Simulation summary

Cu2IrHg in P4/mmm by HSE03 (remark: without LO-TO splitting) -> maximum zone-center phonon frequency (no LO-TO splitting) 203 1/cm
Ta3Te4 in P63/m by HSE06 hybrid DFT -> calculated band-gap energy 0.0 eV
K5AuI4 in C2/m by PET-OMAD-S (machine-learned potential) -> bulk modulus K 13 GPa
Cs2MgTiTe4 in I-42m by PET-OMat-S (machine-learned potential) -> E_f -0.9 eV/atom
KTlI2 in R3m by WC -> calculated smallest valence-to-conduction band gap at the same k-point 2.774 eV
ZrIr2Zn in P4/mmm, biaxially strained by -1.5% in the (110) plane by DFT-LDA -> electronic DOS in a window of about ±0.2 eV centered on the Fermi energy 0.209 states/eV per atom, average band velocity magnitude at EF 5.764 10⁵ m/s, ΔE vs. the undeformed cell 10.17 meV per atom, average in-plane stress (σxx + σyy)/2 (tensile > 0) -6.904 GPa
La2Ag3AuSi4 in C222, pressure: 1.5 GPa by HSE12 -> mean atomic volume 19 Å³ per atom
CsRbZnSe in F-43m by TASK -> directional harmonic mean hole mass ⟨1/mh*⟩⁻¹ 1.127 mₑ
Au2CoSnS4 in I-42m by PET-OMat-S (machine-learned potential) -> E_f -0.1 eV/atom
Au2CdGeSe2S2 in P1 by MACE-MPA-0 (machine-learned potential) -> E_f -0.3 eV/atom
RbOsF6 in R-3m by DFT (PBEsol) -> total magnetic moment per atom 0.4 μB/atom
Ga4PBiSb2 in R3m by HSE06 hybrid DFT -> electronic DOS in a window of about ±0.2 eV centered on the Fermi energy 0.037 states/eV per atom
hcp rhodium in P6_3/mmc by HSE06 hybrid DFT -> electronic DOS in a window of about ±0.2 eV centered on the Fermi energy 1.326 states/eV per atom
Ag9Li in P4/mmm by DFT (PBEsol) (remark: doubtful) -> electronic DOS in a window of about ±0.2 eV centered on the Fermi energy 0.251 states/eV per atom
CdZn2S3 in Cc, pressure: 8 GPa by r2SCAN meta-GGA (remark: without LO-TO splitting) -> maximum zone-center phonon frequency (no LO-TO splitting) 379 1/cm
MgNbVO2F8 in Cm by HSE06+D3(BJ) -> bulk modulus K 25 GPa
SrAlF6 in Fm-3m, biaxially strained by +3.6% in the (001) plane by HSE06 hybrid DFT (remark: without LO-TO splitting) -> maximum zone-center phonon frequency (no LO-TO splitting) 597 1/cm
3R-NbS2 in R3m by HSE06+D3(BJ) -> mean atomic volume 18 Å³ per atom
Rh2PtIn in I4/mmm by HISS+SOC -> electronic DOS in a window of about ±0.2 eV centered on the Fermi energy 0.826 states/eV per atom, average band velocity magnitude at EF 3.040 10⁵ m/s
ordered Sn0.125Si0.875 in P-4m2 by PBE0 -> calculated smallest valence-to-conduction band gap at the same k-point 1.659 eV
La4Ti2MgZnN2 in I4/mmm by r2SCAN+rVV10 -> electronic DOS in a window of about ±0.2 eV centered on the Fermi energy 0.672 states/eV per atom, spin polarization near the Fermi level 29.09 %, maximum site-projected spin moment 0.729 μB
indium phosphide in P-6m2 by HSE06 hybrid DFT -> calculated band-gap energy 0.0 eV [measured: InP (phase not stated): band gap 1.34 eV (ion-implanted)]
β-GaS in P63/mmc by rev-vdW-DF2 -> calculated band-gap energy 1.4 eV [measured: band gap 2.5 eV]
ordered Al0.5In0.5O in I4mm, -2% [110] uniaxial strain by DFT-LDA -> orientationally averaged electronic relative permittivity εr,∞ 4.879, long-wavelength refractive index n∞ averaged over polarisation directions 2.209